Within r2SCAN+SOC, AgBiCl6Mn [P-31c] is found to have a magnetic anisotropy constant of -0.0084 MJ/m³ and a magnetic anisotropy energy of -0.012 meV per magnetic atom.

CoGaSc [C2/m] was studied in r2SCAN+SOC, where its magnetic anisotropy constant equals 0.16 MJ/m³ and its magnetic anisotropy energy equals 0.046 meV per magnetic atom.

O8Rb3Ru2Tl [P-3m1] was studied in r2SCAN+SOC, where its magnetic anisotropy constant equals -0.97 MJ/m³ and its magnetic anisotropy energy equals -0.84 meV per magnetic atom.

Within r2SCAN+SOC, Ti3CoAl3Si2 [P-62m] is found to have a magnetic anisotropy constant of -0.18 MJ/m³ and a magnetic anisotropy energy of -0.038 meV per magnetic atom.

Within r2SCAN+SOC, Ca2MnO4 [I41/acd] is found to have a magnetic anisotropy constant of 0.086 MJ/m³ and a magnetic anisotropy energy of 0.043 meV per magnetic atom.

Within r2SCAN+SOC, CCo2InMn [P4/mmm] is found to have a magnetic anisotropy constant of 0.19 MJ/m³ and a magnetic anisotropy energy of 0.024 meV per magnetic atom.

NiFeSe2 [P-4m2] was studied in r2SCAN+SOC, where its magnetic anisotropy constant equals -0.20 MJ/m³ and its magnetic anisotropy energy equals -0.047 meV per magnetic atom.

Ti4MnSb2 [I4/mcm] was studied in r2SCAN+SOC, where its magnetic anisotropy constant equals -0.066 MJ/m³ and its magnetic anisotropy energy equals -0.055 meV per magnetic atom.

Within r2SCAN+SOC, CoCuIn2Ir2Ti2 [P-4m2] is found to have a magnetic anisotropy constant of -0.23 MJ/m³ and a magnetic anisotropy energy of -0.17 meV per magnetic atom.

NiMnSe4 [P2/m] was studied in r2SCAN+SOC, where its magnetic anisotropy constant equals 0.57 MJ/m³, its magnetic anisotropy energy equals 0.42 meV per magnetic atom, its magnetic anisotropy field equals 4.5 T, its magnetic hardness parameter equals 2.67 and its bound on the energy product equals 20 kJ/m³.

Co9La2Mg [R3m] was studied in r2SCAN+SOC, where its magnetic anisotropy constant equals 2.64 MJ/m³, its magnetic anisotropy energy equals 0.33 meV per magnetic atom, its magnetic anisotropy field equals 7.8 T, its magnetic hardness parameter equals 2.14 and its bound on the energy product equals 144 kJ/m³.

Cr2CuNi9 [P4/mmm] was studied in r2SCAN+SOC, where its magnetic anisotropy constant equals 0.25 MJ/m³, its magnetic anisotropy energy equals 0.068 meV per magnetic atom, its magnetic anisotropy field equals 2.1 T, its magnetic hardness parameter equals 1.85 and its bound on the energy product equals 18 kJ/m³.

Within r2SCAN+SOC, TiV4Mn [C2/m] is found to have a magnetic anisotropy constant of 0.030 MJ/m³ and a magnetic anisotropy energy of 0.0031 meV per magnetic atom.

Within r2SCAN+SOC, AgMn2Sc6 [Immm] is found to have a magnetic anisotropy constant of 0.034 MJ/m³ and a magnetic anisotropy energy of 0.021 meV per magnetic atom.

Within r2SCAN+SOC, MoCrRh6 [P4/mmm] is found to have a magnetic anisotropy constant of -0.087 MJ/m³ and a magnetic anisotropy energy of -0.060 meV per magnetic atom.

Within r2SCAN+SOC, Cr2Zr [Cmcm] is found to have a magnetic anisotropy constant of 0.25 MJ/m³ and a magnetic anisotropy energy of 0.040 meV per magnetic atom.

Within r2SCAN+SOC, CuMn3Ti4 [Pmmm] is found to have a magnetic anisotropy constant of 0.085 MJ/m³, a magnetic anisotropy energy of 0.020 meV per magnetic atom, a magnetic anisotropy field of 0.66 T, a magnetic hardness parameter of 1.02 and a bound on the energy product of 20 kJ/m³.

Within r2SCAN+SOC, CrCoAs [P-62m] is found to have a magnetic anisotropy constant of 0.19 MJ/m³, a magnetic anisotropy energy of 0.024 meV per magnetic atom, a magnetic anisotropy field of 0.38 T, a magnetic hardness parameter of 0.39 and a bound on the energy product of 267 kJ/m³.

AlFe6Zr5 [Immm] was studied in r2SCAN+SOC, where its magnetic anisotropy constant equals 0.0085 MJ/m³ and its magnetic anisotropy energy equals 0.0017 meV per magnetic atom.

Within r2SCAN+SOC, BaIrMnO6 [P312] is found to have a magnetic anisotropy constant of 23.2 MJ/m³ and a magnetic anisotropy energy of 9.4 meV per magnetic atom.

FeLi6N4 [P42/nmc] was studied in r2SCAN+SOC, where its magnetic anisotropy constant equals 0.028 MJ/m³ and its magnetic anisotropy energy equals 0.017 meV per magnetic atom.

Within r2SCAN+SOC, PdPt3Cu2 [P-3m1] is found to have a magnetic anisotropy constant of -0.94 MJ/m³ and a magnetic anisotropy energy of -0.50 meV per magnetic atom.

Within r2SCAN+SOC, CoFeZn2 [P4mm] is found to have a magnetic anisotropy constant of -0.37 MJ/m³ and a magnetic anisotropy energy of -0.057 meV per magnetic atom.

Within r2SCAN+SOC, La2MnSi [Amm2] is found to have a magnetic anisotropy constant of 0.11 MJ/m³ and a magnetic anisotropy energy of 0.077 meV per magnetic atom.